Sn–O bond cleavage by HCl in the tin silicate cluster model SnF3-OSi(OH)3 in aqueous solution, route starting with metal binding of the new group, in 1 M pre-associated etchant with 3 extra explicit solvent waters by ωB97M-V/SMD//B3LYP-D4 (remark: this method missed its lab check; includes the metal's uptake of water; the metal may hold too few waters; forms with a further bridge, which can be much lower, were left out) => Gibbs energy of the product complex relative to the separated reactants (25 °C) -138.8 kJ/mol
non-crystalline In-Zn oxide of metal composition In:Zn = 2:1, O atom (bonded to 3 In and 1 Zn; 3.07 Å from the defect) at an O vacancy holding one H (charge +1; as H on metal; the missing O was bonded to 1 In and 2 Zn; nearest metals Zn at 1.9 Å, In at 1.9 Å, Zn at 2.4 Å, In at 3.4 Å and In at 3.5 Å) by r2SCAN meta-GGA (remark: such values missed their lab check; a learned potential made the glass) => quadrupole coupling C_Q of ¹⁷O 3.28 MHz, field-gradient asymmetry η 0.58
reaction Ru(Me-amd)2(CO)2* + H* → Ru(Me-amd)(CO)2* + HMe-amd* on Al/Ru-terminated RuAl(110), HMe-amd: N,N'-dimethylacetamidine, Me-amd: N,N'-dimethylacetamidinate by RPBE//rev-vdW-DF2 (remark: only an estimate, as no saddle converged) => activation barrier from the separately adsorbed reactants 0.87 eV
Pca2_1 Hf0.5Zr0.5O2 (011) slab in vacuum (4 cation layers), polar c axis, layer-by-layer Hf/Zr ordering, coverage of 3 H2O on each face with 1 H⁺ relocated from the positive to the negative face, both per 37 Å² by r2SCAN+rVV10 (remark: not checked against measurements; the bare film is only metastable) => energy change from the bare film (per cell, taking up H2O, negative if favorable) -10.002 eV
(111) face of germanium capped with hydrogen atoms, neutral Te atom on Ge's site, surface supercell of 1.25 nm² by r2SCAN+rVV10 => mean length of the Te atom's bonds to the host (in the top atomic layer) 2.67 Å, mean length of the Te atom's bonds to the host (in the fourth atomic layer) 2.71 Å, mean length of the Te atom's bonds to the host (in the eighth atomic layer) 2.73 Å, mean length of the Te atom's bonds to the host (in the top atomic layer, without that site's H) 2.68 Å
O vacancy near the interface of SiO2 on polar Al0.25Ga0.75N surfaces, 3.0 Å into the amorphous SiO2 from interface 1, the metal face, (0001), of Al0.25Ga0.75N against SiO2, total charge 0, reaction: Si-Si + H2 → Si-H + H-Si by r2SCAN+rVV10 + transition-state theory with a kT/h prefactor (remark: one path at one site in one model; not checked against measurements) => log10 of the zero-point-corrected forward rate per second (at 125 °C) 6.9, log10 of the zero-point-corrected forward rate per second (at 400 °C) 9.6, log10 of the zero-point-corrected reverse rate per second (at 125 °C) -9.0, log10 of the zero-point-corrected reverse rate per second (at 400 °C) 0.2
Si, platinum at a substitutional site complexed with a fluorine interstitial, N↑ − N↓ equivalent to 1 μB at q = 0 and 0 μB at q = -1, higher-lying local minimum at q = -1 by DD-r2SCAN => mass-weighted displacement ΔQ between the charge states (0/-1) 2.02 amu^½ Å, largest displacement of an atom between the charge states (0/-1) 0.10 Å
F at the Σ17 (410)[001] symmetric tilt grain boundary in fcc Cu, substitutional solute on the Cu site, 3.79 atoms nm⁻² by LAK + Landauer transport (remark: the same calculation in r2SCAN missed its lab check on pure metals' clean boundaries; the solute changed the boundary's structure; may not be converged) => specific resistance added to the clean boundary's 0.38 fΩ m², specific resistance 0.513 fΩ m², mean electron reflection probability 36.8 %, Landauer conductance per area 0.7166 ×10¹⁵ S/m²
AlH2(N(CH3)3) adsorbed on Al/Cu-terminated θ-CuAl2(101) by rev-vdW-DF2 (remark: this method missed its lab check) => formation energy (against Al(s), CH4(g), NH3(g) and H2(g)) 1.38 eV
bare wurtzite ZnO(10-10), recoil ejection of O from the surface, kick along the outward normal to the O atom, which has 4 O-Zn bonds to the surface and lies 0.99 Å below the highest atom, 1.34 nm² cell at 0 K by PBEsol on r2SCAN geometries (remark: not checked against measurements) => frozen-atom removal energy (to take neutral O far away with every atom frozen) 7.06 eV
3C-SiC(001)-2×1 with H on all other surface sites, reaction CH3* → CH2* + H* (decomposition of an adsorbed fragment; the group's H moves to a surface Si atom that is bonded to its site) at the two atoms of one dimer (Si-CH3 and bare Si), surface supercell of 1.52 nm² by transition-state theory on RPBE//r2SCAN+rVV10 (remark: r2SCAN+rVV10 missed its lab check on barriers) => log10 of the rate constant of crossing the barrier in s⁻¹ (1100 °C) 5.8, log10 of the rate constant of crossing the barrier in s⁻¹ (1350 °C) 7.0, log10 of the rate constant of crossing the barrier in s⁻¹ (1600 °C) 7.9
bilayer of GaSe-type GaInSe2 (Se-In-Ga-Se from the bottom) on GaSe-type GaInSe2 (Se-Ga-In-Se from the bottom) in AbbA AbbA stacking, anion positions in capital letters, lowest atomic plane first by HSE06-D3(BJ) on r2SCAN+rVV10 geometries (remark: not checked against measurements; sensitive to the layer spacing, which this method didn't relax) => energy relative to AbbA BccB stacking 116.94 meV per unit cell
h-BN (space group P63/mmc), Mg on B's site, at the measured lattice, charge 0, spin 1/2, about C1 symmetry, nucleus: N with 2 B at 1.42 to 1.43 Å and 1 Mg at 1.99 Å, with the most spin by DD-PBE0 on HSE06 geometries => isotropic ¹⁴N hyperfine coupling a 50.4 MHz, axial ¹⁴N hyperfine coupling b (A∥ = a + 2b) 32.2 MHz, quadrupole coupling eQVzz/h of ¹⁴N 3.44 MHz, net spin on the atom (in its Voronoi cell) 0.622 electrons
Sr single atom + V_S(top) in free-standing 1T-ZrS2 monolayer, adsorption site on approach from below by r2SCAN+rVV10 => Bader charge of Sr 1.57 e, Hirshfeld moment of Sr 0.03 μB, net spin moment 2 μB, shortest Sr-S distance 2.75 Å
oxygen interstitial defect in a-In-Zn-O, In/Zn = 1/5, site adopting a peroxide structure at charge 0, where one O sits 2.16 and 2.21 Å from two In and the other 1.97 and 2.00 Å from two Zn by HSE06 hybrid DFT (remark: a learned potential made the glass; not checked against measurements, and a related check on crystals missed; a single hole may be bound too weakly; one site in one model; includes a lasting rearrangement of the glass; a lower form of another sort isn't counted) => transition level below conduction band (0/-1) 0.62 eV, transition level above valence band (0/-1) 1.36 eV
O-doped Σ5 (001) twist grain boundary of fcc Rh, interstitial solute, areal density 1.38 nm⁻² by PBEsol + Landauer transport (remark: the same calculation in r2SCAN missed its lab check on pure metals' clean boundaries; may not be converged) => specific resistance added to the clean boundary's 0.001 fΩ m², specific resistance 0.422 fΩ m², mean electron reflection probability 50.0 %, Landauer conductance per area 1.183 ×10¹⁵ S/m²
amorphous Ga-Zn oxide (Ga:Zn = 1:5), Zn atom (bonded to 4 O; 2.45 Å from the defect) at interstitial H (charge -1; as a hydroxyl; nearest metals Ga at 2.4 Å, Zn at 2.4 Å, Zn at 2.8 Å, Zn at 3.0 Å and Zn at 3.1 Å) by HSE06 on r2SCAN geometries (remark: such values missed their lab check; a learned potential made the glass; metals trap two of the electrons, and in HSE06 such forms are almost never as stable as charge +1; includes a lasting rearrangement of the glass) => quadrupole coupling C_Q of ⁶⁷Zn 19.2 MHz
ZnInGaO4 (space group R3m, No. 160), sulfur on the oxygen site, ordered structure, O site coordinated by 1 Ga and 3 Zn, neutral charge state by PBEsol (partly with r2SCAN force constants) + T-matrix (remark: not checked against measurements; the real, disordered material conducts heat much less well) => lowest resonant phonon-scattering frequency (sharp or broad, from the scattering phase shifts) 2.4 THz
amorphous In-Ga-Zn oxide (In:Ga:Zn = 3:2:1), In atom (bonded to 5 O; to 6 O without the defect; 2.33 Å from the defect) at an O vacancy (charge +2; the missing O was bonded to 3 In and 1 Zn; nearest metals In at 2.3 Å, In at 2.3 Å, Zn at 2.5 Å, In at 2.5 Å and Ga at 3.4 Å) by r2SCAN meta-GGA (remark: not checked against measurements; a learned potential made the glass; includes a lasting rearrangement of the glass; without the cell's charged background, about 0.2 eV higher per unit of positive charge; with the core hole its sign may differ) => initial-state In 1s binding-energy shift (relative to its element's mean in the defect-free film) 0.28 eV, initial-state In 1s binding-energy shift (relative to the same atom without the defect) 0.18 eV
AlAs, diffusion of arsenic-site nitrogen via arsenic vacancies, path: the lowest for long-range travel, charge -1 by r2SCAN meta-GGA (remark: not checked against measurements) => migration barrier 2.29 eV, migration volume (positive if pressure raises the barrier) 0.9 Å³, slope of the migration barrier with tensile biaxial strain in the (001) plane (minimum over orientations) -202 meV/%, slope of the migration barrier with tensile biaxial strain in the (001) plane (maximum over orientations) 216 meV/%, slope of the migration barrier with tensile strain under uniaxial stress along [110] (minimum over orientations) -136 meV/%, slope of the migration barrier with tensile strain under uniaxial stress along [110] (maximum over orientations) 125 meV/%
monoclinic ZrO2, gallium on the zirconium site complexed with niobium on the zirconium site, charge +1, spin 1/2, about C1 symmetry, nucleus: O with 3 Zr at 2.04 to 2.18 Å, 2.94 Å from the atom with the most spin by HSE06 hybrid DFT (remark: a lower, rearranged state exists) => principal ¹⁷O hyperfine value (smallest in size) 0.29 MHz, principal ¹⁷O hyperfine value (middle in size) 0.58 MHz, principal ¹⁷O hyperfine value (largest in size) -12.0 MHz, core-polarization part of the isotropic ¹⁷O hyperfine coupling 3.36 MHz
V_N–H complex near the pseudomorphic Al0.25Ga0.75N/GaN(0001) interface, 1.0 Å into the Al0.25Ga0.75N from interface 1, the Ga face, (0001), of GaN against Al0.25Ga0.75N by HSE06 hybrid DFT (remark: one site in one model; not checked against measurements) => binding energy (positive if bound) relative to a free H atom (charge +1 before and after) 1.16 eV, binding energy (positive if bound) relative to a free H atom (charge 0 before and after) 2.17 eV, binding energy (positive if bound) relative to a free H atom (Fermi level at the CBM of GaN) 2.16 eV
gaseous IrBr(CO)2, name: bromodicarbonyliridium by binary-encounter-Bethe (BEB) theory on G0W0 levels//ωB97X-D3(BJ) (remark: not checked against measurements) => total electron-impact ionization cross section at 10 eV 0.105 Å², total electron-impact ionization cross section at 12 eV 1.01 Å², total electron-impact ionization cross section at 15 eV 3.01 Å², total electron-impact ionization cross section at 20 eV 6.24 Å², total electron-impact ionization cross section at 30 eV 11.1 Å², total electron-impact ionization cross section at 50 eV 15.0 Å²
bare (10-10) surface of GaN, ordered monolayer of the sulfonic acid C6H6O3S (R-SO3H → RSO3* + H*, R = phenyl, H* on a surface anion), molecular coverage 3.04 nm⁻², 1 per periodic cell by rev-vdW-DF2 (remark: this kind of calculation missed its lab check) => monolayer thickness (from the uncoated surface's top atom to the molecules', not counting H) 5.9 Å